DFT results

1. InGaZnO₄ quenched into the amorphous state at 3 K ps⁻¹, Ga atom (bonded to 5 O at 1.86 to 2.08 Å), quenched sample no. 7, free of defects: LAK on r²SCAN geometries (remark: such values missed their lab check; a learned potential made the glass) ⁷¹Ga QCC (C_Q) 19.6 MHz